Simulation summary

At the ωB97M-V/SMD//B3LYP-D4 level, the SiH(SiH3)2-SiH3 + ClO⁻ reaction in water (Si–Si bond oxidation, silicon cluster model) (oxidation by a one-step mechanism, 1 mol dm⁻³ etchant, 3 explicit water molecules added) (remark: this method missed its lab check) shows a gas-phase electronic contribution to ΔG‡ at 25 °C of -56.0 kJ/mol, a continuum solvation contribution to ΔG‡ at 25 °C of 50.1 kJ/mol, a zero-point correction to the Gibbs free energy barrier at 25 °C of 6.6 kJ/mol, a thermal enthalpy contribution to ΔG‡ at 25 °C of 0.7 kJ/mol and an entropic component of the activation free energy (−TΔS, 25 °C) of 54.2 kJ/mol. At the ωB97M-V/SMD//B3LYP-D4 level, aqueous Ge-Si scission with OH⁻ as the etching species (GeF3-SiH3 cluster for SiGe) (microsolvated by 3 extra waters, 1 mol/L etchant, associative route) (remark: this method missed its lab check; ωB97M-V's barriers for Ge and SiGe are far above those from measured etch rates) shows a gas-phase electronic contribution to ΔG‡ at 25 °C of 172.7 kJ/mol, a continuum solvation contribution to ΔG‡ at 25 °C of -9.5 kJ/mol, a zero-point correction to the Gibbs free energy barrier at 25 °C of -12.3 kJ/mol, a thermal enthalpy contribution to ΔG‡ at 25 °C of -3.2 kJ/mol and an entropic component of the activation free energy (−TΔS, 25 °C) of 6.4 kJ/mol. At the ωB97M-V/SMD//B3LYP-D4 level, the aqueous oxidation of the Si-Si bond of SiF-Si under the dimer of a nine-atom cage cut from Si(100) and capped with H (a cluster model of silicon) by H2O2 (1 M etchant, +3 explicit H2O, multi-step oxidation) (remark: this method missed its lab check) shows a gas-phase electronic contribution to ΔG‡ at 25 °C of 25.8 kJ/mol, a continuum solvation contribution to ΔG‡ at 25 °C of 3.5 kJ/mol, a zero-point correction to the Gibbs free energy barrier at 25 °C of -2.0 kJ/mol, a thermal enthalpy contribution to ΔG‡ at 25 °C of -1.5 kJ/mol and an entropic component of the activation free energy (−TΔS, 25 °C) of 58.8 kJ/mol. At the ωB97M-V/SMD//B3LYP-D4 level, the aqueous cleavage of the Si-Si bond of Si(OH)-Si at a corner of a ten-atom cage cut from silicon and capped with H, as on a (111) face (a cluster model of silicon) by water (3 further explicit waters, in pure water, associative path) (remark: this method missed its lab check) shows a gas-phase electronic contribution to ΔG‡ at 25 °C of 82.4 kJ/mol, a continuum solvation contribution to ΔG‡ at 25 °C of -27.2 kJ/mol, a zero-point correction to the Gibbs free energy barrier at 25 °C of 0.9 kJ/mol, a thermal enthalpy contribution to ΔG‡ at 25 °C of -0.7 kJ/mol and an entropic component of the activation free energy (−TΔS, 25 °C) of 47.0 kJ/mol. According to ωB97M-V/SMD//B3LYP-D4, the breaking of the Ge-Ge bond by HF in aqueous solution (SiGe modeled as the cluster Ge(GeH3)(SiH3)(OH)-GeH3) (microsolvated by 3 additional H2O, c(etchant) = 1 mol/L, direct path without an adduct) (remark: this method missed its lab check; ωB97M-V's barriers for Ge and SiGe are far above those from measured etch rates) has a gas-phase electronic contribution to ΔG‡ at 25 °C of 113.8 kJ/mol, a continuum solvation contribution to ΔG‡ at 25 °C of -24.0 kJ/mol, a zero-point correction to the Gibbs free energy barrier at 25 °C of -8.0 kJ/mol, a thermal enthalpy contribution to ΔG‡ at 25 °C of 1.4 kJ/mol and an entropic component of the activation free energy (−TΔS, 25 °C) of 48.4 kJ/mol. According to ωB97M-V/SMD//B3LYP-D4, attack by H2O2, with retention of its O–O bond, that ruptures the Si–O bond of a Si(OSiH3)F2-OSiH3 cluster representing SiO2 in aqueous medium (microsolvated by 3 extra waters, 1 mol/L etchant, associative route) (remark: this method missed its lab check) has a gas-phase electronic contribution to ΔG‡ at 25 °C of 15.2 kJ/mol, a continuum solvation contribution to ΔG‡ at 25 °C of -2.4 kJ/mol, a zero-point correction to the Gibbs free energy barrier at 25 °C of 3.0 kJ/mol, a thermal enthalpy contribution to ΔG‡ at 25 °C of -0.7 kJ/mol and an entropic component of the activation free energy (−TΔS, 25 °C) of 57.7 kJ/mol. At the ωB97M-V/SMD//B3LYP-D4 level, the aqueous cleavage of the Si-H bond of Si(SiH3)(NH2)(OH)-H (a cluster model of silicon with nitrogen) by water (associative mechanism, in pure water, 3 extra water molecules treated explicitly) (remark: this method missed its lab check; probably overstates the barrier, as another protonated group would leave first) shows a gas-phase electronic contribution to ΔG‡ at 25 °C of 137.1 kJ/mol, a continuum solvation contribution to ΔG‡ at 25 °C of -42.8 kJ/mol, a zero-point correction to the Gibbs free energy barrier at 25 °C of -12.0 kJ/mol, a thermal enthalpy contribution to ΔG‡ at 25 °C of -3.5 kJ/mol and an entropic component of the activation free energy (−TΔS, 25 °C) of 7.8 kJ/mol. According to ωB97M-V/SMD//B3LYP-D4, the Si-N cleavage reaction in the SiN_x wet etch by aqueous H3PO4 (model cluster Si(NH2)3-NHSiH3) (microsolvated by 3 extra waters, 1 mol/L etchant, associative route) (remark: this method missed its lab check; probably overstates the barrier, as another protonated group would leave first; ωB97M-V's Si-N barriers are far below those from measured etch rates) has a gas-phase electronic contribution to ΔG‡ at 25 °C of 185.3 kJ/mol, a continuum solvation contribution to ΔG‡ at 25 °C of -121.9 kJ/mol, a zero-point correction to the Gibbs free energy barrier at 25 °C of -9.3 kJ/mol, a thermal enthalpy contribution to ΔG‡ at 25 °C of -2.9 kJ/mol and an entropic component of the activation free energy (−TΔS, 25 °C) of 5.7 kJ/mol. At the ωB97M-V/SMD//B3LYP-D4 level, the oxidation of the Ge–Si bond in the SiGe cluster model Ge(SiH3)(OH)2-SiH3 by HO2⁻ in water (1 M etchant, +4 explicit H2O, multi-step oxidation) (remark: this method missed its lab check; ωB97M-V's barriers for Ge and SiGe are far above those from measured etch rates) shows a gas-phase electronic contribution to ΔG‡ at 25 °C of -117.1 kJ/mol, a continuum solvation contribution to ΔG‡ at 25 °C of 80.7 kJ/mol, a zero-point correction to the Gibbs free energy barrier at 25 °C of 3.8 kJ/mol, a thermal enthalpy contribution to ΔG‡ at 25 °C of 2.6 kJ/mol and an entropic component of the activation free energy (−TΔS, 25 °C) of 47.4 kJ/mol. At the ωB97M-V/SMD//B3LYP-D4 level, oxidative attack by H2O2 on the Si–H bond of SiF3-H in water (1 M etchant, +3 explicit H2O, multi-step oxidation) (remark: this method missed its lab check) shows a gas-phase electronic contribution to ΔG‡ at 25 °C of 21.3 kJ/mol, a continuum solvation contribution to ΔG‡ at 25 °C of 12.2 kJ/mol, a zero-point correction to the Gibbs free energy barrier at 25 °C of -3.2 kJ/mol, a thermal enthalpy contribution to ΔG‡ at 25 °C of 1.0 kJ/mol and an entropic component of the activation free energy (−TΔS, 25 °C) of 46.1 kJ/mol. According to ωB97M-V/SMD//B3LYP-D4, acid hydrolysis of the Sn–N bond by aqueous H3O⁺ in the Sn(OH)3-NHSn(OH)3 cluster model of an oxidized tin nitride surface (1 M etchant, +3 explicit H2O, hydrolytic cleavage) (remark: this method missed its lab check; rough, as its top isn't a saddle; the metal has fewer neighbors than in many solids, so may react far more easily than its film; the metal may hold too few waters; ωB97M-V's barriers on metals are below measured ones; forms with a further bridge, which can be much lower, were left out) has a gas-phase electronic contribution to ΔG‡ at 25 °C of 76.5 kJ/mol, a continuum solvation contribution to ΔG‡ at 25 °C of -9.8 kJ/mol, a zero-point correction to the Gibbs free energy barrier at 25 °C of -10.2 kJ/mol, a thermal enthalpy contribution to ΔG‡ at 25 °C of 0.9 kJ/mol and an entropic component of the activation free energy (−TΔS, 25 °C) of -2.8 kJ/mol. At the ωB97M-V/SMD//B3LYP-D4 level, the aqueous cleavage of the Si-O bond of Si(CH2Cl)(OH)2-OSiH3 (a cluster model of a low-k film or a silane's monolayer) by water (helped by H3PO4) (microsolvated by 3 extra waters, 1 mol/L etchant, associative route) (remark: this method missed its lab check) shows a gas-phase electronic contribution to ΔG‡ at 25 °C of -65.9 kJ/mol, a continuum solvation contribution to ΔG‡ at 25 °C of 75.5 kJ/mol, a zero-point correction to the Gibbs free energy barrier at 25 °C of 15.7 kJ/mol, a thermal enthalpy contribution to ΔG‡ at 25 °C of -7.3 kJ/mol and an entropic component of the activation free energy (−TΔS, 25 °C) of 72.8 kJ/mol. According to ωB97M-V/SMD//B3LYP-D4, the aqueous cleavage of the Si-N bond of Si(OH)3-NH2 (a cluster model of silicon nitride) by F⁻ (3 further explicit waters, etchant at 1 mol/L, associative path) (remark: this method missed its lab check; ωB97M-V's Si-N barriers are far below those from measured etch rates) has a gas-phase electronic contribution to ΔG‡ at 25 °C of -101.5 kJ/mol, a continuum solvation contribution to ΔG‡ at 25 °C of 70.8 kJ/mol, a zero-point correction to the Gibbs free energy barrier at 25 °C of 13.8 kJ/mol, a thermal enthalpy contribution to ΔG‡ at 25 °C of -9.3 kJ/mol and an entropic component of the activation free energy (−TΔS, 25 °C) of 72.1 kJ/mol. At the ωB97M-V/SMD//B3LYP-D4 level, Si–Si bond cleavage by aqueous F⁻ at the (100)-like Si(OH)2-Si edge site of the H-terminated Si10 cage cluster (microsolvated by 3 extra waters, 1 mol/L etchant, associative route) (remark: this method missed its lab check) shows a gas-phase electronic contribution to ΔG‡ at 25 °C of -151.5 kJ/mol, a continuum solvation contribution to ΔG‡ at 25 °C of 109.6 kJ/mol, a zero-point correction to the Gibbs free energy barrier at 25 °C of 13.8 kJ/mol, a thermal enthalpy contribution to ΔG‡ at 25 °C of -3.4 kJ/mol and an entropic component of the activation free energy (−TΔS, 25 °C) of 64.7 kJ/mol. At the ωB97M-V/SMD//B3LYP-D4 level, the rupture of the Si–O bond of the HSQ model compound SiH(OSiH3)2–OSiH3 by the combined action of HF and H3O⁺ in aqueous media (with 3 extra water molecules treated explicitly, 1 mol L⁻¹ preassembled etchant, via an associative pathway) (remark: this method missed its lab check) shows a gas-phase electronic contribution to ΔG‡ at 25 °C of 11.5 kJ/mol, a continuum solvation contribution to ΔG‡ at 25 °C of -7.4 kJ/mol, a zero-point correction to the Gibbs free energy barrier at 25 °C of 11.2 kJ/mol, a thermal enthalpy contribution to ΔG‡ at 25 °C of -1.4 kJ/mol and an entropic component of the activation free energy (−TΔS, 25 °C) of 61.2 kJ/mol. At the ωB97M-V/SMD//B3LYP-D4 level, the aqueous cleavage of the Si-H bond of Si(SiH3)(OH)2-H (a cluster model of silicon) by water (3 further explicit waters, in pure water, associative path) (remark: this method missed its lab check) shows a gas-phase electronic contribution to ΔG‡ at 25 °C of 39.2 kJ/mol, a continuum solvation contribution to ΔG‡ at 25 °C of 12.1 kJ/mol, a zero-point correction to the Gibbs free energy barrier at 25 °C of -0.8 kJ/mol, a thermal enthalpy contribution to ΔG‡ at 25 °C of -4.1 kJ/mol and an entropic component of the activation free energy (−TΔS, 25 °C) of 50.4 kJ/mol. At the ωB97M-V/SMD//B3LYP-D4 level, the aqueous cleavage of the Si-N bond of Si(NHSiH3)2(NH2)-NH2 (a cluster model of silicon nitride) by water (3 further explicit waters, in pure water, associative path) (remark: this method missed its lab check; ωB97M-V's Si-N barriers are far below those from measured etch rates) shows a gas-phase electronic contribution to ΔG‡ at 25 °C of 41.9 kJ/mol, a continuum solvation contribution to ΔG‡ at 25 °C of -11.2 kJ/mol, a zero-point correction to the Gibbs free energy barrier at 25 °C of 5.3 kJ/mol, a thermal enthalpy contribution to ΔG‡ at 25 °C of -1.6 kJ/mol and an entropic component of the activation free energy (−TΔS, 25 °C) of 47.4 kJ/mol. At the ωB97M-V/SMD//B3LYP-D4 level, the aqueous cleavage of the Al-N bond of Al(OH)2(H2O)-NHAl(OH)2(H2O) (a cluster model of AlN) by H2O2 (keeping its O-O bond) (plus 3 explicit H2O, etchant conc. 1 M, route beginning with attachment of the incoming group to the metal) (remark: this method missed its lab check; the metal has fewer neighbors than in many solids, so may react far more easily than its film; the metal may hold too few waters; ωB97M-V's barriers on metals are below measured ones; forms with a further bridge, which can be much lower, were left out) shows a gas-phase electronic contribution to ΔG‡ at 25 °C of 38.4 kJ/mol, a continuum solvation contribution to ΔG‡ at 25 °C of 27.5 kJ/mol, a zero-point correction to the Gibbs free energy barrier at 25 °C of -9.9 kJ/mol, a thermal enthalpy contribution to ΔG‡ at 25 °C of 0.7 kJ/mol and an entropic component of the activation free energy (−TΔS, 25 °C) of -0.9 kJ/mol. According to ωB97M-V/SMD//B3LYP-D4, the [In(OH)3-OSi(OH)3]⁻ + OH⁻ reaction (In–O bond cleavage, aqueous, cluster model of In silicate) (1 M etchant, +3 explicit H2O, hydrolytic cleavage) (remark: this method missed its lab check; continuum solvation is poor at so high a charge; the metal has fewer neighbors than in many solids, so may react far more easily than its film; the metal may hold too few waters; ωB97M-V's barriers on metals are below measured ones; forms with a further bridge, which can be much lower, were left out) has a gas-phase electronic contribution to ΔG‡ at 25 °C of 27.4 kJ/mol, a continuum solvation contribution to ΔG‡ at 25 °C of 3.4 kJ/mol, a zero-point correction to the Gibbs free energy barrier at 25 °C of 2.3 kJ/mol, a thermal enthalpy contribution to ΔG‡ at 25 °C of -1.7 kJ/mol and an entropic component of the activation free energy (−TΔS, 25 °C) of 2.5 kJ/mol. At the ωB97M-V/SMD//B3LYP-D4 level, H3PO4-promoted Si–N hydrolysis of the silicon nitride model cluster Si(OH)2F-NHSiH3 in water (microsolvated by 3 extra waters, 1 mol/L etchant, associative route) (remark: this method missed its lab check; ωB97M-V's Si-N barriers are far below those from measured etch rates) shows a gas-phase electronic contribution to ΔG‡ at 25 °C of -98.8 kJ/mol, a continuum solvation contribution to ΔG‡ at 25 °C of 73.2 kJ/mol, a zero-point correction to the Gibbs free energy barrier at 25 °C of 8.0 kJ/mol, a thermal enthalpy contribution to ΔG‡ at 25 °C of -5.9 kJ/mol and an entropic component of the activation free energy (−TΔS, 25 °C) of 68.0 kJ/mol. According to ωB97M-V/SMD//B3LYP-D4, Sn-N cleavage by aqueous HF2⁻ etchant on surface-oxidized Sn nitride (surface cluster model Sn(OH)3-NHSn(OH)3) (plus 3 explicit H2O, etchant conc. 1 M, route beginning with attachment of the incoming group to the metal) (remark: this method missed its lab check; the metal has fewer neighbors than in many solids, so may react far more easily than its film; the metal may hold too few waters; ωB97M-V's barriers on metals are below measured ones; forms with a further bridge, which can be much lower, were left out) has a gas-phase electronic contribution to ΔG‡ at 25 °C of 82.3 kJ/mol, a continuum solvation contribution to ΔG‡ at 25 °C of -25.1 kJ/mol, a zero-point correction to the Gibbs free energy barrier at 25 °C of -1.0 kJ/mol, a thermal enthalpy contribution to ΔG‡ at 25 °C of -1.4 kJ/mol and an entropic component of the activation free energy (−TΔS, 25 °C) of 2.5 kJ/mol. According to ωB97M-V/SMD//B3LYP-D4, F⁻-induced Si–C bond scission in Si(OSiH3)3–CH3 (low-k SiCOH cluster model) in aqueous solution (microsolvated by 3 extra waters, 1 mol/L etchant, associative route) (remark: this method missed its lab check; B3LYP-D4 and ωB97M-V disagree, so the saddle may be misplaced) has a gas-phase electronic contribution to ΔG‡ at 25 °C of 40.9 kJ/mol, a continuum solvation contribution to ΔG‡ at 25 °C of 66.5 kJ/mol, a zero-point correction to the Gibbs free energy barrier at 25 °C of 7.9 kJ/mol, a thermal enthalpy contribution to ΔG‡ at 25 °C of -9.5 kJ/mol and an entropic component of the activation free energy (−TΔS, 25 °C) of 82.4 kJ/mol. According to ωB97M-V/SMD//B3LYP-D4, the cleavage of the Al–N bond by HF in water for the Al(OH)2(H2O)-NHAl(OH)2(H2O) cluster model of AlN (plus 3 explicit H2O, etchant conc. 1 M, route beginning with attachment of the incoming group to the metal) (remark: this method missed its lab check; the metal has fewer neighbors than in many solids, so may react far more easily than its film; the metal may hold too few waters; ωB97M-V's barriers on metals are below measured ones; forms with a further bridge, which can be much lower, were left out) has a gas-phase electronic contribution to ΔG‡ at 25 °C of 75.0 kJ/mol, a continuum solvation contribution to ΔG‡ at 25 °C of -26.9 kJ/mol, a zero-point correction to the Gibbs free energy barrier at 25 °C of -4.4 kJ/mol, a thermal enthalpy contribution to ΔG‡ at 25 °C of -1.4 kJ/mol and an entropic component of the activation free energy (−TΔS, 25 °C) of 3.5 kJ/mol. According to ωB97M-V/SMD//B3LYP-D4, the aqueous cleavage of the Si-F bond of Si(OSiH3)2(OH)-F (a cluster model of fluorinated SiO2) by OH⁻ (3 further explicit waters, etchant at 1 mol/L, associative path) (remark: this method missed its lab check) has a gas-phase electronic contribution to ΔG‡ at 25 °C of 36.2 kJ/mol, a continuum solvation contribution to ΔG‡ at 25 °C of 15.9 kJ/mol, a zero-point correction to the Gibbs free energy barrier at 25 °C of -0.6 kJ/mol, a thermal enthalpy contribution to ΔG‡ at 25 °C of -7.1 kJ/mol and an entropic component of the activation free energy (−TΔS, 25 °C) of 16.7 kJ/mol.